## a shorted capacitor of polar (Pca21) ZrO2 (111) between Ti(0001) electrodes, 6 cation planes thick, hcp Ti strained to fit the film, single domain, polarization counted from cubic fluorite, planes counted from the interface that the polarization points away from
r²SCAN+rVV10 results
remark: not checked against measurements; the electrode is strained by up to 7.4%; an electrode reconstructed; an interface reacted
plane-resolved DOS at E = E$_{F}$ in cation plane no. 1: 0.14 per eV per cation
plane-resolved DOS at E = E$_{F}$ in cation plane no. 2: 0.0061 per eV per cation
plane-resolved DOS at E = E$_{F}$ in cation plane no. 3: 0.00041 per eV per cation
plane-resolved DOS at E = E$_{F}$ in cation plane no. 4: 0.00071 per eV per cation
plane-resolved DOS at E = E$_{F}$ in cation plane no. 5: 0.013 per eV per cation
plane-resolved DOS at E = E$_{F}$ in cation plane no. 6: 0.21 per eV per cation

## Cu2O(100) with 5.6 bridging OH per nm² (a model of copper's native oxide), reaction O-[C4H12NSi]* + Hf(NMe2)4 → O-Hf(NMe2)3* + [C4H12NSi]NMe2 (Hf(NMe2)4 = tetrakis(dimethylamido)hafnium) at a full inhibitor layer of bis(dimethylamino)dimethylsilane (bound by SiMe2(NMe2)2 + H* → SiC4H12N* + C2H7N; 1.4 per nm²), 1.43 nm² cell, gas at 10 Pa
transition-state theory on HSE06-D3(BJ)//r²SCAN+rVV10 results
remark: not checked against measurements; a higher saddle may lie on the way; an unconfirmed saddle; other bonds change too; with estimated vibrations
log10 of the surface reaction rate constant relative to the adsorbed state, k in s⁻¹, T = 250 °C: -8.8

## wurtzite GaN [P63mc]
PBEsol (partly with r²SCAN force constants) results
phonon f$_{max}$: 21.3 THz
orientation-averaged slow shear wave velocity: 3.94 km s⁻¹
directionally averaged fast transverse sound velocity: 4.24 km s⁻¹
angle-averaged longitudinal acoustic (LA) velocity: 7.46 km s⁻¹

## surface-bound NO on the mixed Al/Ir-terminated (110) plane of IrAl, 1.02 nm² cell
rev-vdW-DF2 results
remark: not checked against measurements; at best metastable in rev-vdW-DF2
average chemisorption or physisorption energy per adsorbate at 13.7 per nm², negative if bound: -1.22 eV

## Ga on As's site near the interface of pseudomorphic Al0.25Ga0.75As on GaAs(001), 4.9 Å into the Al0.25Ga0.75As from interface 1, at a site bonded to 1 Al + 3 Ga
DFT-HSE06 results
remark: one site in one model; not converged with the cell's size; this method missed its lab check
spacing of the (q/q−1) and (q+1/q) charge transition levels, U_eff = ε(q/q−1) − ε(q+1/q), at q = +1: 0.22 eV

## reaction Ta((CH3)3CN)(NH2)* → Ta((CH3)3CNH)(NH)* on N-terminated ε-TaN(10-11)
harmonic transition-state theory on rev-vdW-DF2 results
remark: this method missed its lab check on barriers
log10 k$_{fwd}$ (s⁻¹) at 200 °C: -6.7
log10 k$_{fwd}$ (s⁻¹) at 300 °C: -3.4
log10 k$_{fwd}$ (s⁻¹) at 400 °C: -1.0
log10(k_−1/s⁻¹), reverse step, T = 300 °C: -1.9

## BuSH adsorbed on bare Mo(110), coverage 0.89 per nm², intact
r²SCAN+rVV10 results
remark: at best metastable, as a reacted form is lower in r2SCAN+rVV10
E$_{def}$,surf: 0.10 eV
adsorbate preparation energy: 0.06 eV
interaction energy between the deformed adsorbate and the deformed surface: -2.21 eV
change in nonlocal dispersion energy on adsorption: -0.51 eV

## a-SiCN:H (39 at.% H, Si$_{36}$N$_{22}$C$_{28}$H$_{54}$), reaction Si-N + HCl → Si-Cl + H-N of one molecule with one Si-N bond, at one 1.77 Å bond picked as typical, with the attacked Si bonded to 3 N and 1 C, and the leaving N to 3 Si at angles of 118° and 122° to the bond
r²SCAN on r²SCAN+rVV10 geometries results
remark: the same calculation in r2SCAN+rVV10 missed its lab check on reaction energies; the glass is a bond-switching model
reaction energy relative to the gas-phase molecule and the pristine glass (negative = exothermic): -0.52 eV

## otherwise H-covered Si(111), reaction GeCl4(g) → GeCl3* + Cl* (dissociative adsorption) at two neighbouring top atoms (bare Si and bare Si), 1.15 nm² cell
transition-state theory on r²SCAN+rVV10 results
remark: this method missed its lab check on barriers
lg(r/s⁻¹) per free surface site, gas → TS, 1 Torr, 400 °C: 4.1
lg(r/s⁻¹) per free surface site, gas → TS, 1 Torr, 600 °C: 3.8
lg(r/s⁻¹) per free surface site, gas → TS, 1 Torr, 800 °C: 3.6
lg(r/s⁻¹) per free surface site, gas → TS, 1 Torr, 1000 °C: 3.6

## fcc Ir(111) / one sheet of graphene / fcc Ir(111) junction, listed from the bottom up, matched at 13:16:13 surface cells, strained by up to 0.2%, each crystal's close-packed rows turned from the last one's by 14° then 14°, the two leads aligned, taking the sheet's zigzag rows
PBEsol + Landauer transport results
remark: the same calculation in r2SCAN missed its lab check on sharp joins of pure metals; an idealized interface; a layer is distorted or partly rebuilt; a lower structure may exist
RA: 2.07 fΩ m²
electron reflection coefficient R (mean): 79.9 %
Landauer G/A: 0.3850 ×10¹⁵ S/m²

## amorphous In-Ga-Zn oxide (In:Ga:Zn = 10:1:1), O atom (bonded to 4 In; 2.66 Å from the defect) (the higher in coupling of 2 such) at an O vacancy holding one H (charge -1; as H on metal; the missing O was bonded to 4 In; nearest metals In at 1.7 Å, In at 1.9 Å, In at 2.2 Å, In at 3.1 Å and In at 3.7 Å)
DFT-r2SCAN results
remark: such values missed their lab check; a learned potential made the glass; it may ionize in a larger cell; metals trap two of the electrons, and in HSE06 such forms are almost never as stable as charge +1
¹⁷O NMR quadrupolar coupling parameter C_Q: 2.62 MHz
electric-field-gradient (EFG) asymmetry η: 0.38

## the gas-phase ligand exchange GeCl4 + AlI3 → GeCl3I + AlClI2
CCSD(T)//ωB97X-D3(BJ) results
remark: not checked against measurements; its basis overbinds saddles with such heavy atoms, so the barrier is probably too low
enthalpic barrier at 298 K from infinitely separated reactants along the singlet reaction path: 41.2 kJ mol⁻¹